Computed values

Y2FeCoGe2C (Cm, no. 8) by r²SCAN → yttrium 4d occupation number per atom 2.1, iron 3d occupation number per atom 6.8, barycentre of the filled part of the Fe 3d band referenced to the Fermi energy -2.54 eV, cobalt 3d occupation number per atom 7.8, barycentre of the filled part of the Co 3d band referenced to the Fermi energy -2.38 eV, germanium 4s occupation number per atom 1.4
intermetallic Sc2AgAl (P4/mmm, no. 123) by r²SCAN → Sc 3d PDOS at EF (states/eV/Sc atom) 0.81, Ag 4d PDOS at EF (states/eV/Ag atom) 0.077, Al 3p PDOS at EF (states/eV/Al atom) 0.23
Ca2Ta2O7 (calcium tantalum oxide) (Cmc21, no. 36) by r2SCAN+SOC → valence-band spin splitting Δv 1 meV, magnitude of the conduction-band spin splitting 0.00 meV, conduction-band spin-splitting constant α 0.05 eV Å
K2AuTlO (P21/m) by r2SCAN+rVV10 → m*h (4° off [101]) 0.39 m₀, m*h (2° off [10−1]) 1.6 m₀, hole effective mass along the b axis 2.2 m₀
GdHg3 (P63/mmc) by r²SCAN → magnitude of the Gd spin magnetic moment with spin-orbit coupling 7.16 μ_B
Pd12Ag3Ge (palladium silver germanide) (P4/mmm, no. 123) by r²SCAN → closest Pd–Ge contact distance 2.69 Å, dNN(Pd–Pd) 2.69 Å, closest Pd–Ag contact distance 2.79 Å
AgAuTeS3 (P21/m, no. 11) by r²SCAN → cell volume per atom 23.4 Å^3/atom
intermetallic Fe3Rh2 (C2/m, no. 12) by r²SCAN → μ_0M_s 1.98 T, DOS spin polarization at EF -47 %; vs lab value: Fe0.6Rh0.4 (alloy): saturation moment per atom 2.26 μB (0 K)
GdNiGe2 (Cmcm) by r²SCAN → Vzz at the Gd nucleus 5.17 ×10²¹ V/m², asymmetry parameter η of the Gd EFG tensor 0.43, Gd quadrupolar coupling magnitude 159 MHz, maximum gadolinium nuclear quadrupole resonance (NQR) frequency 81.7 MHz, Vzz at the Ni nucleus -1.08 ×10²¹ V/m², asymmetry parameter η of the Ni EFG tensor 0.48
NaInW2O8 (sodium indium tungsten oxide) (P2/c, no. 13) by r²SCAN → elastic stiffness constant C44 64.1 GPa, elastic stiffness constant C55 49.8 GPa, elastic stiffness constant C66 31.6 GPa, elastic stiffness constant C15 0.2 GPa, elastic stiffness constant C25 -16.6 GPa, elastic stiffness constant C35 14.4 GPa
Pd4Pt7Cu (P-3m1) by r²SCAN → mean Pd Bader volume 14.1 Å^3, mean Pt Bader volume 15.9 Å^3, mean Cu Bader volume 10.8 Å^3
ordered CoSb0.5As0.5 (Pmma, no. 51) by r²SCAN → N(EF) including spin-orbit coupling 0.48 per eV per atom
Rb3PuO4(OH)2·H2O (P21/c, no. 14) by r²SCAN → formation energy relative to the convex hull 0.0 meV/atom, cohesive energy per atom 4.13 eV atom⁻¹, volumetric mass density 4.71 g/cm³, E_form (SOC) -1.846 eV atom⁻¹
TlZr2TaO8 (Cmmm) by r²SCAN → density-of-states mass of conduction electrons 0.56 m₀, conduction band effective density of states Nc at 300 K 1e+19 cm^-3, ΔE to next CB 1.98 eV, hole effective mass 2.3 m₀, hole DOS effective mass 2.2 m₀, 300 K effective density of valence-band states NV 8.1e+19 cm^-3
LaC6N9 (Cmcm, no. 63) by r²SCAN → cell volume per atom 15.1 Å^3/atom
La2InGa (Fm-3m) by r²SCAN → La 5d PDOS at EF (states/eV/La atom) 0.55, La 4f PDOS at EF (states/eV/La atom) 0.057, In 5s PDOS at EF (states/eV/In atom) 0.031, In 5p PDOS at EF (states/eV/In atom) 0.21, Ga 4s PDOS at EF (states/eV/Ga atom) 0.035, Ga 4p PDOS at EF (states/eV/Ga atom) 0.20